We ran optB88-vdW on the (1 0 0) face of MnP-type ZrTe (11.1 Å film) and found that its density of states within about 0.2 eV of the Fermi level is 0.808 states/eV per atom.
We ran rVV10 on an As-for-S substitution (As$_{S}$) (next to 3 Mo) in Mo1 S2 Se2 Ti1 in #156 (1 in 8) and found that its substitution energy is 1.75 eV.
When the (11-20) face of Cd2 S1 Se1 in #160 (4.2 Å film) is calculated with GLLB-SC, the theoretical smallest direct gap is 3.600 eV.
We ran PBEsol on Hf1 O4 Ti1 in #13 and found that its shortest distance between two atoms is 1.917 Å.
We ran PBEsol on the (11-20) surface of α-Ti in P63/mmc (7.2 Å film) and found that its surface energy is 2.07 J/m2. As measured, Ti (P63/mmc) has a mean surface energy of 1.7 J/m².
We ran PBE+D3(BJ) on a freestanding sheet of Mo1 S4 Zr1 in #59 (2 layers) and found that its mean distance to the nearest neighbour is 2.446 Å, its height between the outermost atoms is 9.160 Å and its mean spacing of the layers is 5.954 Å.
We ran PET-OMat-S+D3(BJ) (machine-learned potential) on the (11-20) surface of RbKCl2 in R-3m (4.5 Å film) and found that its surface energy is 0.30 J/m2.
We ran PBE on a slab model of the (0001) surface of Fe3 Sn1 (about 8 Å thick) and found that its magnetic moment is 1.68 μB/atom.
We ran MACE-MPA-0 (machine-learned potential) on Hf1 Zr3 in #194 and found that its formation energy is 0.00 eV/atom.
When Al4 As4 Ga2 P1 Sb1 in #21 is calculated with PBE, the Vickers hardness (empirical estimate) is 5.852 GPa, the longitudinal speed of sound in a polycrystal is 5.365 km/s, the transverse speed of sound in a polycrystal is 3.109 km/s and the elastic Debye temperature is 355.4 K.
When a neutral Ca interstitial in CaCd3 in Pm-3m (32-atom cell, Cd-rich) is calculated with PBE (remark: doubtful: it includes the strain energy of another functional's geometry), the formation energy is 0.02 eV.
When TiSnGeSiO8 in P1 is calculated with MACE-MPA-0 (machine-learned potential) (remark: doubtful: the cell and its end members may not have kept one structure), the energy of mixing from Sn2GeSiO8 and Ti2GeSiO8 in the C2 structure is -6.241 meV/atom.
When a neutral N interstitial defect (N$_{i}$) in Zr$_{2}$InC MAX phase (32-atom cell, from the pure elements) is calculated with PBE (remark: doubtful: it includes the strain energy of another functional's geometry), the formation energy is -0.10 eV.
We ran PBE on a neutral Ti-on-Mo antisite (Ti$_{Mo}$) (site 1 of 3) in Mo7 N8 Ti1 in #156 (32-atom cell, from the pure elements) and found that its formation energy is -2.33 eV.
When the (1 0 0) face of Ir2 Mo1 Si2 Zr1 in #31 (7.6 Å film) is calculated with LDA (remark: doubtful: it includes the strain energy of another functional's geometry), the surface energy is 2.94 J/m2.
We ran r2SCAN on InGaAlP3 in P3m1 and found that its theoretical band gap is 1.57 eV.
We ran PBEsol on Cl1 Mg2 P1 in #187 and found that its electron effective mass is 0.28 m_e.
When the (1 0 0) face of As2 Ga1 In2 Sb1 in #44 (8.6 Å film) is calculated with LDA, the theoretical smallest direct gap is 0.843 eV.
When Cd2SnGeO6 in R3 is calculated with MACE-MPA-0 (machine-learned potential), the volume is 11.8 Å³/atom.
When a neutral Ta monovacancy (V$_{Ta}$) (site 2 of 2) in Mo1 P4 Ta2 W1 in #38 (24-atom cell, from the pure elements) is calculated with r2SCAN, the formation energy is 3.48 eV.
When the (1 1 0) face of Na1 Pb1 in #123 (11.9 Å film) is calculated with MACE-MPA-0 (machine-learned potential), the surface energy is 0.29 J/m2.
We ran PBE on an Al-for-In substitution (Al$_{In}$) in L21 LuAu$_{2}$In (25% Al) and found that its density of states within about 0.4 eV of the Fermi level is 0.377 states/eV per atom.
We ran PBE on Ir1 Ni1 Si2 in #26 and found that its bulk modulus is 186 GPa.
We ran r2SCAN on the (11-20) face of Ti2 Zr1 in #187 (7.0 Å film) and found that its surface energy is 2.10 J/m2.